| Formula | Symmetry | System | Theory | Remark | Cell volume per atom [Å^3/atom] |
|---|---|---|---|---|---|
| Mo3WO12 | P1 | - | LDA | - | 12.1 |
| LiInTe<sub>2</sub> | P-3m1 | under uniaxial strain of +0.75% in the [11-20] direction | r2SCAN | - | 27.5 |
| CsRbOsO<sub>4</sub> | I-4 | - | HISS+SOC | - | 27.3 |
| I2Cl | C2 | - | r2SCAN+D3(BJ) | doubtful: it relaxed to a cell whose proportions differ from the given one's by over 8% | 38.4 |
| YNbN<sub>2</sub> | P6<sub>3</sub>/mmc | under biaxial strain of +4.5% in the (0001) plane | PET-OMAD-S (machine-learned potential) | - | 12.7 |
| Hf<sub>2</sub>TiZr<sub>6</sub>Ag<sub>3</sub> | Cmmm | under biaxial strain of -1.5% in the (001) plane | PBEsol | - | 20.0 |
| NaBa<sub>4</sub>AgC<sub>2</sub>O<sub>10</sub> | I-42m | pressure: 12 GPa | HSE06 | - | 13.3 |
| Sr2Cu | I4/mmm | - | rMS-RPBEl | - | 37.0 |